Computed values

## CaCl$_{6}$LaTl in P$\bar{3}$1c
r2SCAN+rVV10 results
electron DOS mass m$_{de}$: 40 m_e
conduction band effective density of states N$_{c}$ at 300 K: 6.4e+21 cm^-3
energy distance from the lowest conduction band to the next: 0.00 eV
m$_{h}$*: 1.0 m_e
hole DOS mass m$_{dh}$: 0.96 m_e
effective valence band density of states (300 K): 2.3e+19 cm^-3

## AuCr$_{2}$HS$_{4}$ in P$\bar{6}$m2
r²SCAN results
electron DOS mass m$_{de}$: 2.9 m_e
conduction band effective density of states N$_{c}$ at 300 K: 1.2e+20 cm^-3
energy separation to the next conduction band of the same spin: 0.39 eV
m$_{h}$*: 1.4 m_e
hole DOS mass m$_{dh}$: 1.8 m_e
effective valence band density of states (300 K): 6.3e+19 cm^-3

## Cl$_{6}$K$_{2}$Rb$_{3}$Tl in C2/m
r2SCAN+rVV10 results
electron DOS mass m$_{de}$: 1.4 m_e
conduction band effective density of states N$_{c}$ at 300 K: 4e+19 cm^-3
energy distance from the lowest conduction band to the next: 0.45 eV
m$_{h}$*: 6.1 m_e
hole DOS mass m$_{dh}$: 9.9 m_e
effective valence band density of states (300 K): 7.8e+20 cm^-3

## As$_{3}$Cs$_{5}$Ge in Pnma
r2SCAN+rVV10 results
electron DOS mass m$_{de}$: 2.2 m_e
conduction band effective density of states N$_{c}$ at 300 K: 8.1e+19 cm^-3
energy distance from the lowest conduction band to the next: 0.00 eV
m$_{h}$*: 3.4 m_e
hole DOS mass m$_{dh}$: 3.9 m_e
effective valence band density of states (300 K): 1.9e+20 cm^-3

## brannerite-type magnesium metavanadate
r²SCAN results
electron DOS mass m$_{de}$: 11 m_e
conduction band effective density of states N$_{c}$ at 300 K: 9.4e+20 cm^-3
energy distance from the lowest conduction band to the next: 0.00 eV
m$_{h}$*: 2.1 m_e
hole DOS mass m$_{dh}$: 6.9 m_e
effective valence band density of states (300 K): 4.5e+20 cm^-3

## EuF$_{7}$Pb in P2$_{1}$
r²SCAN results
electron DOS mass m$_{de}$: 14 m_e
conduction band effective density of states N$_{c}$ at 300 K: 1.4e+21 cm^-3
energy separation to the next conduction band of the same spin: 0.00 eV
energy separation to the opposite-spin conduction band minimum: 1.97 eV
hole DOS mass m$_{dh}$: 16 m_e
effective valence band density of states (300 K): 1.7e+21 cm^-3

## SrCaS2 in P4/mmm
r2SCAN+rVV10 results
electron DOS mass m$_{de}$: 1.0 m_e
conduction band effective density of states N$_{c}$ at 300 K: 2.7e+19 cm^-3
energy distance from the lowest conduction band to the next: 0.00 eV
m$_{h}$*: 0.89 m_e
hole DOS mass m$_{dh}$: 1.8 m_e
effective valence band density of states (300 K): 6.2e+19 cm^-3

## BiGaHf$_{2}$Ni$_{2}$ in I$\bar{4}$2d
r²SCAN results
electron DOS mass m$_{de}$: 0.83 m_e
conduction band effective density of states N$_{c}$ at 300 K: 1.9e+19 cm^-3
energy distance from the lowest conduction band to the next: 0.00 eV
m$_{h}$*: 0.76 m_e
hole DOS mass m$_{dh}$: 2.4 m_e
effective valence band density of states (300 K): 9.4e+19 cm^-3

## Ag$_{2}$KPS$_{3}$Se in Cm
r²SCAN results
electron DOS mass m$_{de}$: 0.25 m_e
conduction band effective density of states N$_{c}$ at 300 K: 3.1e+18 cm^-3
energy distance from the lowest conduction band to the next: 1.68 eV
m$_{h}$*: 0.59 m_e
hole DOS mass m$_{dh}$: 0.57 m_e
effective valence band density of states (300 K): 1.1e+19 cm^-3

## Rb3NaTl2Cl6 in C2/m
r2SCAN+rVV10 results
electron DOS mass m$_{de}$: 0.65 m_e
conduction band effective density of states N$_{c}$ at 300 K: 1.3e+19 cm^-3
energy distance from the lowest conduction band to the next: 1.21 eV
m$_{h}$*: 4.7 m_e
hole DOS mass m$_{dh}$: 7.0 m_e
effective valence band density of states (300 K): 4.7e+20 cm^-3

## Na2CaCeSe4 in P2/m
r2SCAN+rVV10 results
electron DOS mass m$_{de}$: 42 m_e
conduction band effective density of states N$_{c}$ at 300 K: 6.8e+21 cm^-3
energy distance from the lowest conduction band to the next: 0.00 eV
m$_{h}$*: 1.9 m_e
hole DOS mass m$_{dh}$: 4.2 m_e
effective valence band density of states (300 K): 2.1e+20 cm^-3

## CrF$_{6}$Mn$_{2}$ in P4$_{2}$/mnm
r2SCAN+U results
electron DOS mass m$_{de}$: 1.4 m_e
conduction band effective density of states N$_{c}$ at 300 K: 4.1e+19 cm^-3
energy separation to the next conduction band of the same spin: 0.32 eV
hole DOS mass m$_{dh}$: 35 m_e
effective valence band density of states (300 K): 5.2e+21 cm^-3
separation of the two highest valence bands in the VBM spin channel: 1.01 eV

## Cl$_{6}$RbTiTl$_{2}$ in P$\bar{1}$
r2SCAN+U+rVV10 results
electron DOS mass m$_{de}$: 4.8 m_e
conduction band effective density of states N$_{c}$ at 300 K: 2.7e+20 cm^-3
energy separation to the next conduction band of the same spin: 0.00 eV
energy separation to the opposite-spin conduction band minimum: 0.58 eV
m$_{h}$*: 4.6 m_e
hole DOS mass m$_{dh}$: 3.5 m_e

## SiH2S in Pmmn
r2SCAN+rVV10 results
electron DOS mass m$_{de}$: 1.2 m_e
conduction band effective density of states N$_{c}$ at 300 K: 3.4e+19 cm^-3
energy distance from the lowest conduction band to the next: 0.00 eV
m$_{h}$*: 2.6 m_e
hole DOS mass m$_{dh}$: 2.9 m_e
effective valence band density of states (300 K): 1.2e+20 cm^-3

## AgAsO$_{3}$ in R$\bar{3}$
r²SCAN results
electron DOS mass m$_{de}$: 0.28 m_e
conduction band effective density of states N$_{c}$ at 300 K: 3.8e+18 cm^-3
energy distance from the lowest conduction band to the next: 3.63 eV
m$_{h}$*: 1.8 m_e
hole DOS mass m$_{dh}$: 7.9 m_e
effective valence band density of states (300 K): 5.6e+20 cm^-3

## AuLaSe$_{3}$Sr in P2$_{1}$/m
r2SCAN+rVV10 results
electron DOS mass m$_{de}$: 0.32 m_e
conduction band effective density of states N$_{c}$ at 300 K: 4.5e+18 cm^-3
energy distance from the lowest conduction band to the next: 0.81 eV
m$_{h}$*: 0.49 m_e
hole DOS mass m$_{dh}$: 0.96 m_e
effective valence band density of states (300 K): 2.3e+19 cm^-3